Computed values

pristine Cu(111), reaction Hf(OtBu)4 → Hf(OtBu)3* + OtBu* (Hf(OtBu)4 = tetrakis(tert-butoxo)hafnium) at a full inhibitor layer of aniline (bound by aniline → C6H6N* + ½ H2; 5.4 per nm²), less one molecule per cell,, 1.48 nm² cell | rev-vdW-DF2//r²SCAN+rVV10 (remark: not checked against measurements; a surface atom is drawn up, over an unknown barrier; from a constrained structure, not a true saddle; the inhibitors move aside, over an unknown barrier) | transition-state energy (relative to the separated reactants): 3.43 eV | activation barrier (from the adsorbed state): 4.16 eV | shift of the transition-state energy by the inhibitor (inhibited less uninhibited surface, each at its best site): 3.78 eV
Ir (Fm-3m), step along [010] on the (100) surface, unreconstructed, one layer high, from the vicinal (401) surface with terraces 7.7 Å wide | PBEsol (remark: such dipoles came out smaller than the few measured ones) | step dipole moment per period (positive if it lowers the work function): 0.284 D
decomposition of surface-bound Mo(C2H5)I3 to surface-bound Mo(C2H4)I3 and hydrogen adatom on Mo(110) | RPBE//rev-vdW-DF2 (remark: this method puts whole depositions too far uphill) | reaction energy (each species adsorbed separately): -0.38 eV
GaAs (gallium(III) arsenide) (F-43m), gallium on the arsenic sublattice at the As-core 30° Shockley partial dislocation, Burgers vector 1/6⟨112⟩, line along ⟨110⟩, glide plane (111), core structure: glide set, with its core atoms paired along the line, one defect per 16.0 Å of line | HSE06 on r²SCAN geometries (remark: the same calculation in r2SCAN missed its lab check in Si) | binding energy to the dislocation (positive if they attract, charge 0): 1.39 eV
organosilicate glass (SiCOH) in porous form (methyl:Si = 2:3, cell formula Si27C18O45H54), reaction Si-O + HCl → Si-Cl + H-O of one molecule with one Si-O bond, at one 1.63 Å bond picked for a low transition state, with the attacked Si bonded to 3 O and 1 C, and the leaving O to 2 Si at an angle of 144° to the bond | r²SCAN+rVV10 (remark: not checked against measurements; the glass is a bond-switching model) | energy of the molecule beside the bond before it reacts (relative to the free gas and the empty glass): -0.34 eV
gaseous CoF2Cl, name: chlorodifluorocobalt | binary-encounter-Bethe (BEB) theory on Hartree-Fock orbitals with an ωB97M-V threshold (remark: not checked against measurements; Hartree-Fock's electronic state may differ from DFT's) | peak total electron-impact ionization cross section: 7.06 Å² | electron energy at the peak of the ionization cross section: 100 eV
thermal ALD of Mo3Si on Si-terminated Mo3Si(110) from Mo((CH3)3CN)2(N(CH3)2)2, then SiH2I2, doses: 10 Pa for 2 s then 100 Pa for 10 s, with 5 s purges | a mean-field microkinetic model on RPBE//rev-vdW-DF2 (worse than guessing on published processes) (remark: this model missed its lab check; growth from the precursor alone may be false; the model has no sink for the precursor's carbon, so any that stays limits growth; some by-products' volatility is assumed; saturation is unsure, as dense layers rebuild the surface; no growth of Mo3Si; that may be false, as this functional puts deposition too far uphill) | net Mo growth per cycle (100 °C): 0.00 atoms/nm² | net Si growth per cycle (100 °C): 0.00 atoms/nm² | net Mo growth per cycle (200 °C): 0.00 atoms/nm² | net Si growth per cycle (200 °C): 0.00 atoms/nm² | net Mo growth per cycle (300 °C): 0.00 atoms/nm² | net Si growth per cycle (300 °C): 0.00 atoms/nm²
O elimination from cyclo[CH(O)CHCH2CH2CHCH]* on Rh(211) to give chd* + O*, chd: 1,3-cyclohexadiene | r²SCAN+rVV10//rev-vdW-DF2 (remark: the same calculation in rev-vdW-DF2 missed its lab check; the slab's lower magnetic state isn't used) | activation barrier from the adsorbed reactant: 0.41 eV
aqueous conversion of [Fe(C6H6O7)(H2O)4]⁺ (octahedral, sextet, ligand bound by 1 alcohol O and 1 carboxyl O, protonated at carboxyl O ×2) to [Fe(C6H7O7)(OH)(H2O)4]⁺ (octahedral, sextet, ligand bound by 1 carboxyl O, protonated at alcohol O and carboxyl O ×2), balanced by liquid water; ligand, in any protonation state: citrate | ωB97M-V/SMD//B3LYP-D4 with no outer waters (remark: not checked against measurements) | standard Gibbs energy change at 25 °C: 20.3 kJ/mol
ionizing collision of an electron with a free BF(NH2)2 molecule producing B(NH2)2 + F⁺ + 2e | PBE0-D3(BJ)//ωB97X-D3(BJ) (remark: not checked against measurements) | thermochemical threshold energy at 0 K: 24.44 eV
HfO2 with an amorphous structure, one H2 molecule | r²SCAN+rVV10 (remark: not checked against measurements; a learned potential made the glass; for the intact gas, which may also react with the glass) | solution energy at the lowest site (from the free gas, negative if bound, median over 5 cells): 0.21 eV | solution energy at the lowest site with zero-point energy (from the free gas, negative if bound, median over 5 cells): 0.37 eV
pristine W(110), reaction Ru(tmm)(CO)3 → C7H5O3Ru* + H* (by C-H scission; Ru(tmm)(CO)3 = tricarbonyl(trimethylenemethane)ruthenium) at a full inhibitor layer of 3-hexyne (bound by hexyne → C6H9* + ½ H2; 3.4 per nm²), 1.48 nm² cell | r²SCAN+rVV10 | reacting C-H distance at the transition state: 1.40 Å | reacting H-W distance at the transition state: 3.16 Å | reacting C-W distance at the transition state: 2.36 Å
the reaction P2* → 2 P* on Si-terminated tetragonal MoSi2(112) | r²SCAN+rVV10//rev-vdW-DF2 (remark: the same calculation in rev-vdW-DF2 missed its lab check; the surface itself rearranges) | activation barrier from the adsorbed reactant: 0.45 eV
gas-phase dissociation TiCl3(OMe)⁻ → TiCl3 + OCH3⁻ | ωB97M-V//ωB97X-D3(BJ) (remark: not checked against measurements; unsure, as CCSD(T) disagrees) | dissociation energy at 0 K: 4.78 eV
wurtzite Al0.75Sc0.25N with Hf on 2.08% of the cation sites and C on 2.08% of the anion sites, stress-free, one quasi-random Al35Sc12HfCN47 cell | LDA (remark: the same calculation in r2SCAN+rVV10 missed its lab check) | electromechanical coupling kt²: 22.1 %
interstitial ruthenium impurity in amorphous hydrogenated silicon-rich nitride (SiN:H, 13% H), charge +2, Fermi level at mid-gap, mean over cells' lowest sites | HSE06 on r²SCAN geometries (remark: not checked against measurements; the glass is a bond-switching model) | solution energy (against a free Ru atom): -2.97 eV
aqueous equilibrium [Hf(OH)4(H2O)2] + C2F3O2⁻ + H⁺ ⇌ [Hf(C2F3O2)(OH)3(H2O)3], ligand, in any protonation state: trifluoroacetate | r²SCAN-D4/SMD//B3LYP-D4 with 12 explicit outer waters (remark: not checked against measurements, and ωB97M-V/SMD's mean absolute error on binding constants is 1.8 log units) | log10 of the equilibrium constant at 25 °C: 5.8
beta-trisilicon tetranitride (P6_3/m), Al_Si–C_N center, charge +1, spin 1/2, on the N site with 3 Si at a mean 1.73 Å, about C1 symmetry, nucleus: Si with 3 N at 1.71 to 1.73 Å and 1 C at 1.93 Å, 1.93 Å from the atom with the most spin, the higher in isotropic coupling's size of 2 such | HSE06 (remark: the isotropic part lacks core polarization) | principal ²⁹Si hyperfine value (smallest in size): 17.4 MHz | principal ²⁹Si hyperfine value (middle in size): 22.2 MHz | principal ²⁹Si hyperfine value (largest in size): 23.6 MHz
adsorbate-free cubic-phase TaN(100) with structural distortion, F atom (bonded to Ta of the surface; one of 2 alike) of reacted F2 (split into 2 × F (on Ta)), coverage 0.65 per nm² | PBEsol ΔSCF on r²SCAN+rVV10 geometries (remark: not checked against measurements; the thin slab distorts; the surface is metastable, as it has a lower form; the slab is probably too thin, so it may be 0.4 eV off; other products may be lower) | core-level F 1s binding-energy shift (relative to F bonded to F in gaseous F2, after adding the adsorbate-free surface's work function): -9.16 eV
amorphous ternary oxide containing indium and zinc in a mole ratio of 5 to 1, O atom (neighbours In at 2.07 Å (which has 6 O), In at 2.07 Å (6 O), In at 2.15 Å (6 O)), defect-free, quenched sample 2 | HSE06 ΔSCF on r²SCAN geometries (remark: not checked against measurements; a learned potential made the glass) | core-level O 1s binding-energy shift (relative to its element's mean in the defect-free film): -0.21 eV
InGaZnO4 (indium gallium zinc oxide) (P2/m), Al_Ga–V_O center, with its cations ordered, on the O site with 1 Ga + 3 In neighbours at a mean 2.15 Å, net spin 1 μB at charge +1 and 0 μB at charge 0, in a metastable form at charge 0 | HSE06 (remark: one charge is never the lowest (negative U); the pair isn't bound at some charges; such barriers missed their lab check, and real ones can be far lower) | classical capture barrier from the configuration-coordinate curves (electron capture at charge +1): 0.12 eV | classical capture barrier from the configuration-coordinate curves (hole capture at charge 0): 0.91 eV
an isolated pair of neutral C and V atoms, lowest electronic state found, the interaction energy over the bare nuclei's repulsion | scalar-relativistic r²SCAN (remark: not checked against measurements; r2SCAN's free V atom has a configuration that isn't the lowest in CCSD(T)) | screening function (1.2 Å apart): 0.000917 | screening function (1.3 Å apart): -0.000907 | screening function (1.4 Å apart): -0.00209
Ru(acac)2(CO)2/N2O thermal ALD process for Ru on Ru(0001), doses: 10 Pa for 2 s then 100 Pa for 10 s, with 5 s purges, acac: acetylacetonate | a mean-field microkinetic model on rev-vdW-DF2 (worse than guessing on published processes) (remark: this model missed its lab check; the model has no sink for the precursor's carbon, so any that stays limits growth; self-limited growth) | net Ru growth per cycle (300 °C): 2.3 atoms/nm² | net Ru growth per cycle (400 °C): 2.9 atoms/nm²
wurtzite AlN co-doped with Be (8.33% of cation sites) and Ti (8.33% of cation sites), stress-free, one quasi-random Al40Be4Ti4N48 cell | PBEsol (remark: the same calculation in r2SCAN+rVV10 missed its lab check) | electromechanical coupling kt²: 9.6 %
added Co atom in a-HfSiO4, charge +2, mean over cells | r2SCAN (remark: not checked against measurements; a learned potential made the glass) | barrier to migrate 10 Å from its lowest site: 1.72 eV
the gas-phase reaction Ru(EtCp)Me(CO)2 + NH3 → RuMe(NH2)(CO)2 + EtCpH | r²SCAN-D4//PBE0-D3(BJ) (remark: not checked against measurements; the saddle lies below the separated products; the barrier from the reactants' complex may be much higher) | activation enthalpy at 298 K (one step, from separated reactants): 131.5 kJ/mol
gas-phase ion-pair formation e⁻ + AgCl(CNMe) → Ag(CNMe)⁺ + Cl⁻ + e⁻, CNMe: methyl isocyanide | PBE0-D3(BJ)//ωB97X-D3(BJ) (remark: not checked against measurements) | thermochemical threshold energy at 0 K: 6.46 eV
gaseous ZnMe(OiPr)⁺, doublet, cation of: isopropoxo(methyl)zinc | ωB97X-D3(BJ) | Hirshfeld charge on the Zn atom: 0.66 e | Hirshfeld charge on the methyl ligand: -0.06 e | Hirshfeld charge on the isopropoxo ligand: 0.41 e | Hirshfeld spin population on the Zn atom: 0.03 | Hirshfeld spin population on the methyl ligand: 0.00 | Hirshfeld spin population on the isopropoxo ligand: 0.98
polar orthorhombic HfO2 whose cation sites are 6.25% La and 6.25% Al, with 3.12% of the O sites vacant to compensate, stress-free, one quasi-random Hf28La2Al2O62 cell | r2SCAN (remark: not checked against measurements; the polar phase is strongly distorted) | mean optical permittivity: 4.56
formation of PtCl(CO)2 and CH3Cl from PtCl2(CO)2 and CH3 via gas-phase abstraction | PBE0-D3(BJ)//ωB97X-D3(BJ) (remark: the same calculation in ωB97M-V missed its lab check on transition metals' reaction enthalpies; strong spin-orbit coupling is left out) | reaction enthalpy at 298 K: -30.6 kJ/mol
amorphous In-Ga-Zn oxide (In:Ga:Zn = 1:3:6), O atom (bonded to 1 Ga and 3 Zn; 2.63 Å from the defect) at an O vacancy (charge 0; the missing O was bonded to 1 Ga and 3 Zn; nearest metals Zn at 2.1 Å, Zn at 2.1 Å, Zn at 2.5 Å, Ga at 2.6 Å and Ga at 3.1 Å) | r2SCAN (remark: not checked against measurements; a learned potential made the glass; with the core hole its sign may differ) | initial-state O 1s binding-energy shift (relative to its element's mean in the defect-free film): 0.33 eV | initial-state O 1s binding-energy shift (relative to the same atom without the defect): 0.04 eV
dissociation of adsorbed CCHCHCHC into adsorbed CHCHC and CHC on the Si-terminated NiSi2(111) surface | r²SCAN+rVV10//rev-vdW-DF2 (remark: not checked against measurements; the surface itself rearranges) | reaction energy (each species adsorbed separately): 0.29 eV